Computed values

Compound & Symmetry & Method & Energy of formation [eV per atom] \\
\hline
Cu2OBr2 & No. 47 & rev-vdW-DF2 & -0.36 \\